formula  case  functional  remark  log10 of the forward rate constant in s⁻¹ (200 °C)  log10 of the forward rate constant in s⁻¹ (300 °C)  log10 of the forward rate constant in s⁻¹ (400 °C)
reaction Rh(EtCp)(chd)* → Rh(cyclo[CH2CHCHCHCHCH])(EtCp)* + H* on Rh(211)  chd: 1,3-cyclohexadiene  harmonic transition-state theory on r²SCAN+rVV10//rev-vdW-DF2  the same calculation in rev-vdW-DF2 missed its lab check on barriers; an adsorbate's ring lies on the surface, and has nearly left its metal; the slab's lower magnetic state isn't used; further bonds break past the saddle  8.7  9.5  10.1
the reaction HI* → H* + I* on Ru(0001) precovered with 1.3 dmpd per nm²  1.59 nm² cell, dmpd: 2,4-dimethylpentadienyl  harmonic transition-state theory on optB88-vdW//rev-vdW-DF2  the same calculation in rev-vdW-DF2 missed its lab check on clean surfaces' barriers; an adsorbed state may be short-lived; the saddle is mainly another motion than the bond's breaking  10.9  11.2  11.4